Computed values

When the Ti interstitial (Ti_i) in diamond cubic Si (space group Fd-3m, No. 227) (charge state +2, S = 1, approximately C_3v symmetry) is calculated with PBEsol on HSE06 geometries, the summed spin population Σρ(Si) is 1.08 electrons and the summed spin population Σρ(Ti) is 0.92 electrons.